Within transition-state theory on HSE06-D3(BJ)//r2SCAN+rVV10, the reaction O-H* + O-InCl2* → (O)2InCl* + HCl (later ligand exchange; following O-H* + InCl3 → O-InCl2* + HCl; the grafted In is bonded to one O and one OH of the surface) on OH-terminated amorphous SiO2 (4.1 OH nm⁻²) (1.45 nm² cell) (remark: r2SCAN+rVV10 missed its lab check on barriers; may be largely strain; one patch of a glass that a learned potential made; the products lie above the transition state; the saddle may be that of another motion) is found to have a log10 of the barrier-crossing rate constant (k in s⁻¹) at 100 °C of -6.2, a log10 of the barrier-crossing rate constant (k in s⁻¹) at 200 °C of -2.0, a log10 of the barrier-crossing rate constant (k in s⁻¹) at 300 °C of 0.7 and a log10 of the barrier-crossing rate constant (k in s⁻¹) at 400 °C of 2.7.

Within DFT-r2SCAN, a Ga atom (bonded to 6 O; to 5 O without the defect; 2.52 Å from the defect) at an O vacancy holding two H (charge +2; as one H on metal and a hydroxyl; the missing O was bonded to 1 In and 2 Ga; nearest metals Ga at 1.8 Å, Ga at 2.0 Å, In at 2.6 Å, In at 3.3 Å and In at 3.3 Å) in amorphous InGaO_x (In/Ga = 2/1) (remark: not checked against measurements; a learned potential made the glass; includes a lasting rearrangement of the glass; without the cell's charged background, about 0.2 eV higher per unit of positive charge; with the core hole its sign may differ) is found to have an initial-state Ga 1s core-level shift (CLS) from the mean Ga binding energy in the defect-free film of -0.05 eV and a defect-induced initial-state shift in the Ga 1s binding energy of the same atom of -0.02 eV.

Rhenium substituting for magnesium in rock salt magnesia (in its lowest form at each charge) was studied in DFT-HSE06 (remark: the supercell may bias an open shell's anisotropy; not checked against measurements), where its lowest eigenvalue of the elastic dipole tensor in charge state 0 (positive for lattice expansion) equals 2.8 eV, its second-largest principal component of the elastic dipole tensor for charge state 0 (positive if the defect expands the lattice) equals 2.8 eV and its maximum eigenvalue of the elastic dipole tensor P_ij for q = 0 (positive = expansive) equals 4.7 eV.

polar orthorhombic (Pca21) Hf0.5Zr0.5O2 with Tb on 6.25% of the cation sites and compensating vacancies on 1.56% of the O sites (stress-free, one quasi-random Hf15Zr15Tb2O63 cell, uniform polarization reversal with oxygen crossing the cation planes, through Pbcm) was studied in DFT (LDA) (remark: not checked against measurements), where its activation barrier for ferroelectric switching equals 143.5 meV per formula unit, its relative energy of the reversed state (initial state = 0, dopants not redistributed) equals 3.3 meV per formula unit and its ½ΔP on switching, c-axis component equals 66.2 μC/cm2.